Simulation summary

- an O vacancy near the interface of amorphous Hf0.5Zr0.5O2 on amorphous SiO2, 0.3 Å into the amorphous Hf0.5Zr0.5O2 from interface 1, at a site bonded to 1 Si + 1 Zr: HSE06 (remark: one site in one model; shallow levels aren't counted; a lower structure may be missing) preferred charge state for a Fermi level at the valence band top of amorphous Hf0.5Zr0.5O2 2 e, q at EF = E_CBM of amorphous Hf0.5Zr0.5O2 0.00 e